Computed values

formula  symmetry  method  surface energy [J/m2]
Ca5MnO6 (131)  #12  r²SCAN  0.76